Calculated properties

We ran DFT (r2SCAN) on SrBe2P2 in I4/mmm and found that its calculated minimum direct energy gap is 1.155 eV.
When the (010) YBiO$_{4}$ surface in C2/c, no. 15 (11.0 Å film) is calculated with hybrid DFT (HSE06), the calculated minimum direct energy gap is 2.737 eV.
We ran DFT (r2SCAN) on the (010) surface of Pb3SnS4 in C2/m (8.3 Å film) and found that its calculated minimum direct energy gap is 1.516 eV.
When BaAl$_{2}$S$_{4}$ (barium thioaluminate) in I422, no. 97 is calculated with hybrid DFT (HSE06), the calculated minimum direct energy gap is 4.932 eV. In experiments on BaAl2S4 (cubic, Pa-3), the band gap is 4.1 eV.